Calculated properties

DFT-HSE06 predicts that Cu6Li2Te8TiZr [F-43m] (remark: doubtful: it includes the strain energy of another functional's geometry) has an enthalpy of mixing ΔH_mix from the P-43m end members LiCu3TiTe4 and LiCu3ZrTe4 of 1.006 meV per atom.